Computed values

compound	case	functional	remark	reaction energy (electronic) [eV]	Gibbs free energy change at 200 °C for gaseous reactants and products each at 1 bar [eV]	Gibbs free energy change at 300 °C for gaseous reactants and products each at 1 bar [eV]	Gibbs free energy change at 400 °C for gaseous reactants and products each at 1 bar [eV]
reaction MoCp(CO)2(NO)(g) + 4/3 O3(g) → Mo(s) + 7 CO(g) + 5/2 H2(g) + 1/2 N2(g)	-	optB88-vdW//rev-vdW-DF2	this method missed its lab check, putting depositions too far uphill	-3.58	-9.74	-10.85	-11.96
reaction Ru(cymene)(chd)(g) → Ru(s) + cyclo[C(C(CH2)(CH3))CHCHC(CH3)CHCH](g) + C6H6(g) + 2 H2(g)	chd: 1,3-cyclohexadiene, cymene: p-cymene	RPBE//rev-vdW-DF2	this method missed its lab check, putting depositions too far uphill	-0.09	-2.68	-3.13	-3.58